W2Mo2CrN5 (space group No. 156) was studied in DFT-r2SCAN, where its cell length a equals 2.842 Å, its cell length c equals 14.03 Å, its calculated density equals 11.54 g/cm³, its mean nearest-neighbour distance equals 2.138 Å, its minimum first-shell distance around N equals 2.065 Å and its longest N–neighbour distance in the first coordination sphere equals 2.228 Å.
Within DFT-HSE06, Ti4NbN4 (space group No. 87) (remark: without LO-TO splitting) is found to have an ω_max(Γ) of 614 1/cm.